Calculated properties

When triclinic LuWO4Cl (P-1) is calculated with DFT-r2SCAN, the one-dimensional rms displacement of Lu atoms at 298 K is 0.082 Å, the one-dimensional rms displacement of W atoms at 298 K is 0.079 Å, the one-dimensional rms displacement of O atoms at 298 K is 0.114 Å and the one-dimensional rms displacement of Cl atoms at 298 K is 0.123 Å.

When hexagonal Ba12Cl5F19 (P-62m) is calculated with DFT-r2SCAN, the one-dimensional rms displacement of Ba atoms at 298 K is 0.100 Å, the one-dimensional rms displacement of Cl atoms at 298 K is 0.125 Å and the one-dimensional rms displacement of F atoms at 298 K is 0.133 Å.

When NASICON-type silver zirconium phosphate is calculated with DFT-r2SCAN, the one-dimensional rms displacement of Ag atoms at 298 K is 0.373 Å, the one-dimensional rms displacement of Zr atoms at 298 K is 0.073 Å, the one-dimensional rms displacement of P atoms at 298 K is 0.077 Å and the one-dimensional rms displacement of O atoms at 298 K is 0.117 Å.

We ran r²SCAN+rVV10 on monoclinic sodium yttrium scandium selenide (Na3Y2ScSe6) (C2/m) and found that its one-dimensional rms displacement of Na atoms at 298 K is 0.134 Å, its one-dimensional rms displacement of Y atoms at 298 K is 0.092 Å, its one-dimensional rms displacement of Sc atoms at 298 K is 0.095 Å and its one-dimensional rms displacement of Se atoms at 298 K is 0.093 Å.

When trigonal CaMg2AsP (P3m1) is calculated with DFT-r2SCAN, the one-dimensional rms displacement of Ca atoms at 298 K is 0.096 Å, the one-dimensional rms displacement of Mg atoms at 298 K is 0.093 Å, the one-dimensional rms displacement of As atoms at 298 K is 0.083 Å and the one-dimensional rms displacement of P atoms at 298 K is 0.083 Å.

We ran DFT-r2SCAN on triclinic ordered Hf0.25Zr0.75O2 (P1) and found that its one-dimensional rms displacement of Hf atoms at 298 K is 0.053 Å, its one-dimensional rms displacement of Zr atoms at 298 K is 0.055 Å and its one-dimensional rms displacement of O atoms at 298 K is 0.070 Å.

We ran DFT-r2SCAN on monoclinic lanthanum tantalate and found that its one-dimensional rms displacement of La atoms at 298 K is 0.075 Å, its one-dimensional rms displacement of Ta atoms at 298 K is 0.065 Å and its one-dimensional rms displacement of O atoms at 298 K is 0.084 Å.

We ran DFT-r2SCAN on orthorhombic ordered Cd0.75Zn0.25O (Pmn21) and found that its one-dimensional rms displacement of Cd atoms at 298 K is 0.111 Å, its one-dimensional rms displacement of Zn atoms at 298 K is 0.099 Å and its one-dimensional rms displacement of O atoms at 298 K is 0.106 Å.

When rhombohedral InSbTe3 (R3m) is calculated with r²SCAN+rVV10, the one-dimensional rms displacement of In atoms at 298 K is 0.142 Å, the one-dimensional rms displacement of Sb atoms at 298 K is 0.121 Å and the one-dimensional rms displacement of Te atoms at 298 K is 0.119 Å.

When wolframite indium tantalate (P2/c) is calculated with DFT-r2SCAN, the one-dimensional rms displacement of In atoms at 298 K is 0.065 Å, the one-dimensional rms displacement of Ta atoms at 298 K is 0.058 Å and the one-dimensional rms displacement of O atoms at 298 K is 0.076 Å.

When monoclinic yttrium scandium sulfide (YSc3S6) (P21/m) is calculated with DFT-r2SCAN, the one-dimensional rms displacement of Y atoms at 298 K is 0.080 Å, the one-dimensional rms displacement of Sc atoms at 298 K is 0.087 Å and the one-dimensional rms displacement of S atoms at 298 K is 0.083 Å.

When orthorhombic potassium bismuth copper sulfide (KBi2CuS4) (Cmc21) is calculated with DFT-r2SCAN, the one-dimensional rms displacement of K atoms at 298 K is 0.153 Å, the one-dimensional rms displacement of Bi atoms at 298 K is 0.118 Å, the one-dimensional rms displacement of Cu atoms at 298 K is 0.153 Å and the one-dimensional rms displacement of S atoms at 298 K is 0.121 Å.

We ran DFT-r2SCAN on hexagonal terbium manganese gallium silicide (Tb3Mn3Ga2Si) (P-62m) and found that its one-dimensional rms displacement of Tb atoms at 298 K is 0.083 Å, its one-dimensional rms displacement of Mn atoms at 298 K is 0.088 Å, its one-dimensional rms displacement of Ga atoms at 298 K is 0.084 Å and its one-dimensional rms displacement of Si atoms at 298 K is 0.094 Å.

When orthorhombic titanium sulfide (Ti2S) (Pnnm) is calculated with DFT-r2SCAN, the one-dimensional rms displacement of Ti atoms at 298 K is 0.063 Å and the one-dimensional rms displacement of S atoms at 298 K is 0.064 Å.

We ran r²SCAN+rVV10 on orthorhombic ordered Cs0.2K0.8I (Immm) and found that its one-dimensional rms displacement of Cs atoms at 298 K is 0.186 Å, its one-dimensional rms displacement of K atoms at 298 K is 0.191 Å and its one-dimensional rms displacement of I atoms at 298 K is 0.188 Å.

When Sr2H3I (P-3m1) is calculated with DFT-r2SCAN, the one-dimensional rms displacement of Sr atoms at 298 K is 0.108 Å, the one-dimensional rms displacement of H atoms at 298 K is 0.181 Å and the one-dimensional rms displacement of I atoms at 298 K is 0.117 Å.

We ran DFT-r2SCAN on triclinic Pd3(AsO4)2 (P-1) and found that its one-dimensional rms displacement of Pd atoms at 298 K is 0.091 Å, its one-dimensional rms displacement of As atoms at 298 K is 0.089 Å and its one-dimensional rms displacement of O atoms at 298 K is 0.113 Å.

We ran r²SCAN+U on eveite Mn2(AsO4)(OH) and found that its one-dimensional rms displacement of Mn atoms at 298 K is 0.095 Å, its one-dimensional rms displacement of H atoms at 298 K is 0.174 Å, its one-dimensional rms displacement of As atoms at 298 K is 0.078 Å and its one-dimensional rms displacement of O atoms at 298 K is 0.109 Å.

We ran r²SCAN+U on rhombohedral ferrous sulfite (R-3) and found that its one-dimensional rms displacement of Fe atoms at 298 K is 0.093 Å, its one-dimensional rms displacement of S atoms at 298 K is 0.084 Å and its one-dimensional rms displacement of O atoms at 298 K is 0.103 Å.

We ran DFT-r2SCAN on orthorhombic rubidium peroxide (Immm) and found that its one-dimensional rms displacement of Rb atoms at 298 K is 0.136 Å and its one-dimensional rms displacement of O atoms at 298 K is 0.141 Å.

We ran r²SCAN+rVV10 on tetragonal BaInGeF (P4/nmm) and found that its one-dimensional rms displacement of Ba atoms at 298 K is 0.116 Å, its one-dimensional rms displacement of In atoms at 298 K is 0.115 Å, its one-dimensional rms displacement of Ge atoms at 298 K is 0.122 Å and its one-dimensional rms displacement of F atoms at 298 K is 0.124 Å.

We ran DFT-r2SCAN on orthorhombic Zn2GeAs4 (Pnma) and found that its one-dimensional rms displacement of Zn atoms at 298 K is 0.113 Å, its one-dimensional rms displacement of Ge atoms at 298 K is 0.091 Å and its one-dimensional rms displacement of As atoms at 298 K is 0.093 Å.

When MgCuSn (F-43m) is calculated with DFT-r2SCAN, the one-dimensional rms displacement of Mg atoms at 298 K is 0.102 Å, the one-dimensional rms displacement of Cu atoms at 298 K is 0.090 Å and the one-dimensional rms displacement of Sn atoms at 298 K is 0.085 Å.

When monoclinic palladium platinum fluoride (PdPtF6) (P21/c) is calculated with DFT-r2SCAN, the one-dimensional rms displacement of Pd atoms at 298 K is 0.095 Å, the one-dimensional rms displacement of Pt atoms at 298 K is 0.088 Å and the one-dimensional rms displacement of F atoms at 298 K is 0.126 Å.